Computed values

AlBNSb [R3m], (11-20) surface, 8.5 Å film | PET-OMat-S (machine-learned potential) | surface energy 0.36 J/m2
Al3N6Sc2Y [P2/m] | PBE | hole mass (harmonic mean over directions) 0.309 m_e